compound  system  functional  remark  result
amorphous Si3N4 with 4.3 NH2 and 4.3 NH per nm²  reaction [C6H4N3]* + MoO2Cl2 → Cl* + [C6H4N3]MoO2Cl at a full inhibitor layer of benzotriazole (bound by benzotriazole + NH2* → C6H4N3* + NH3; 3.4 per nm²), less one molecule per cell,, 1.16 nm² cell  optB88-vdW//r²SCAN+rVV10  not checked against measurements; from a constrained structure, not a true saddle; its edge-sharing tetrahedra may be unusually reactive; one patch of a glass that a learned potential made; the slab has a lower form  transition-state energy (relative to the separated reactants) -0.14 eV; activation barrier (from the adsorbed state) 1.14 eV
non-crystalline SiO$_2$ of normal mass density from a bond-switching simulation  reaction Si-O + HF → Si-F + H-O of one molecule with one Si-O bond, attack on Si bonded to 4 O, cleaving one typical 1.62 Å bond to O that bridges 2 Si at 157°  PBE0-D3(BJ) on r²SCAN+rVV10 geometries  barely checked against measurements; the glass is a bond-switching model; probably about 0.2 eV too low, to judge by coupled cluster on molecules  transition-state energy (relative to the free gas and the empty glass) 1.37 eV; activation barrier (from the molecule's lowest state beside the bond) 1.60 eV
clean (110) facet of W  reaction Ru(tmm)(CO)3 → C7H5O3Ru* + H* (by C-H scission; Ru(tmm)(CO)3 = tricarbonyl(trimethylenemethane)ruthenium), 1.13 nm² of surface per supercell  RPBE//r²SCAN+rVV10  r2SCAN+rVV10 missed its lab check on barriers  transition-state energy (relative to the separated reactants) -2.44 eV
clean (0001) facet of Ru  reaction Ru(acac)2(CO)2 → Ru(acac)2(CO)* + CO* (Ru(acac)2(CO)2 = bis(acetylacetonato)dicarbonylruthenium), 1.57 nm² of surface per supercell  rev-vdW-DF2//r²SCAN+rVV10  r2SCAN+rVV10 missed its lab check on barriers  transition-state energy (relative to the separated reactants) -3.00 eV
O-terminated TiN(111) with 1 ML O on the sites of the next N layer and H on 1/3 of the O atoms  reaction O-H* + MoO2Br2 → O-MoOBr2(OH)*, 0.93 nm² of surface per supercell  optB88-vdW//r²SCAN+rVV10  r2SCAN+rVV10 missed its lab check on barriers  transition-state energy (relative to the separated reactants) -1.08 eV
amorphous Al$_2$O$_3$ film surface with an areal OH density of 7.2/nm²  reaction Zr(NMe2)4 → Zr(NMe2)3* + NMe2* (Zr(NMe2)4 = tetrakis(dimethylamido)zirconium), 1.11 nm² of surface per supercell  ωB97M-V//r²SCAN+rVV10  r2SCAN+rVV10 missed its lab check on barriers; crowded by its periodic images; one patch of a glass that a learned potential made; other bonds change too; the saddle may be that of another motion; the slab has a lower form  transition-state energy (relative to the separated reactants) -1.22 eV